Simulation summary

Nb1 Si2 in P6222, #180, hydrogen–vacancy complex (H_i–V_Nb) | RPBE (remark: not checked against measurements) | defect formation energy relative to the lowest-energy H site at the Nb-rich limit where a native defect becomes spontaneous 3.87 eV | defect formation energy relative to the lowest-energy H site at the Si-rich limit where a native defect becomes spontaneous 0.00 eV | E_f − E_f,min for H sites at mid-range chemical potentials 1.77 eV